Calculated properties

formula & symmetry & case & functional & remark & result \\
\hline
CF adsorbed on amorphous Al2O3 with 7.2 OH per nm² & - & coverage 0.90 per nm², intact & HSE06-D3//r²SCAN+rVV10 & not checked against measurements; one small patch, and a learned potential made the glass; the surface is metastable, as it has a lower form; at best metastable, as a reacted form is lower in r2SCAN+rVV10; a bond of the surface opens & adsorption energy (negative if bound) -1.70 eV \\
amorphous phase of InGaZnO$_4$ (270 K/ps quench) & - & In atom (bonded to 6 O; 2.03 Å from the defect) at an O vacancy (charge +2; the missing O was bonded to 3 In and 1 Ga; nearest metals In at 2.0 Å, In at 2.2 Å, Ga at 2.8 Å, In at 2.8 Å and In at 3.5 Å) & LAK on r²SCAN geometries & such values missed their lab check, which had only other elements; a learned potential made the glass; the structure isn't a minimum in HSE06; includes a lasting rearrangement of the glass & quadrupole coupling C_Q of ¹¹⁵In -136 MHz \\
a-SiO$_2$ (F coverage: 4.1 nm⁻²) & - & reaction F* + HfCl4 → Cl* + HfFCl3, at a gas pressure of 10 Pa, in a 1.45 nm² simulation cell & transition-state theory on HSE06-D3(BJ)//r²SCAN+rVV10 & r2SCAN+rVV10 missed its lab check on sticking probabilities; an unconfirmed saddle; one patch of a glass that a learned potential made; the slab has a lower form; with estimated vibrations & Arrhenius activation energy of the reaction from the adsorbed state (250 °C) 1.05 eV; log10 of the rate constant of the reaction from the adsorbed state in s⁻¹ (250 °C) 2.2; log10 of the reverse rate constant in s⁻¹ (250 °C) 7.3; log10 of the reaction probability per collision (250 °C) -8.1 \\
aqueous equilibrium [Hf(H2O)8]⁴⁺ + Cl⁻ ⇌ [HfCl(H2O)7]³⁺ + H2O & - & - & r²SCAN-D4/SMD//B3LYP-D4 with no outer waters & the same calculation in ωB97M-V/SMD missed its lab check; the method's mean absolute error on like measurements is 8.8 log units & log10 of the binding constant at 25 °C 8.8 \\
amorphous In-Ga oxide (In:Ga = 3:1) & - & O atom (bonded to 2 In and 1 Ga; 3.00 Å from the defect) at an O vacancy holding one H (charge -1; as H on metal; the missing O was bonded to 1 In and 2 Ga; nearest metals Ga at 1.8 Å, In at 2.0 Å, Ga at 2.7 Å, Ga at 3.0 Å and Ga at 3.5 Å) & LAK on r²SCAN geometries & such values missed their lab check; a learned potential made the glass; it may ionize in a larger cell; metals trap two of the electrons, and in HSE06 such forms are almost never as stable as charge +1; the sign means little, as η is near 1 & quadrupole coupling C_Q of ¹⁷O 2.83 MHz \\
Ru(chd)(CO)2 adsorbed on Ru(10-11) & - & chd: 1,3-cyclohexadiene & r²SCAN+rVV10//rev-vdW-DF2 & the same calculation in rev-vdW-DF2 missed its lab check; some starts fell apart, so it may be short-lived & formation energy (against Ru(s), CH4(g), H2O(g) and H2(g)) 7.13 eV \\
CCCCC adsorbed on Ir(211) & - & - & RPBE//rev-vdW-DF2 & the same calculation in rev-vdW-DF2 missed its lab check & formation energy (against CH4(g) and H2(g)) 9.00 eV \\
diffusion of the interstitial H along the Σ3 (111)[1-10] symmetric tilt grain boundary in CsCl-type NiAl & - & - & RPBE & not checked against measurements & segregation energy from the same defect in bulk NiAl (negative if bound) -0.60 eV \\
monoclinic hafnium dioxide & P2$_1$/c & silver interstitial defect, charge +3, atom: O with 1 Ag at 1.97 Å and 3 Hf at 2.16 to 2.25 Å, 2.0 Å from the defect & HSE06 ΔSCF on r²SCAN geometries & such values missed their lab check & core-level O 1s binding-energy shift (relative to the same site in the perfect crystal) 1.66 eV; core-level O 1s binding-energy shift (relative to the mean over O's sites in the perfect crystal) 1.40 eV \\
Si$_{36}$N$_{22}$C$_{28}$H$_{54}$ model of a-SiCN:H at 39 at% H & - & reaction Si-CH3 + H2O → Si-OH + CH4 of one molecule with one Si-CH3 bond, one typical scissile bond (1.87 Å), attack at Si bearing 1 H and 3 C, leaving-group C attached to 3 H and 1 Si at 105°, 113° and 114° to the scissile bond & r²SCAN+rVV10 & barely checked against measurements; the glass is a bond-switching model; probably about 0.2 eV too low, to judge by coupled cluster on molecules & transition-state energy (relative to the free gas and the empty glass) 1.95 eV; activation barrier (from the molecule's lowest state beside the bond) 2.41 eV \\
transition state of the gas-phase protolysis Ir(C2H4)2Cp + CH3OH → Ir(C2H4)2(CH3O) + CpH & - & singlet PES & ωB97X-D3(BJ) & - & H-C distance (forming bond) 1.25 Å; H-C Mayer bond order (forming bond) 0.63 \\
WO$_2$Cl$_2$(ads) → WOCl$_2$(ads) + O(ads) on the W(110) surface & - & - & harmonic transition-state theory on rev-vdW-DF2 & this method missed its lab check on barriers; the saddle has no imaginary mode on a rigid slab; it probably has a faster way to split; further bonds break past the saddle & log10 of the backward rate constant in s⁻¹ (300 °C, per site at unit coverages) 4.6; log10 of the reaction probability per collision from the gas (300 °C) 0.0 \\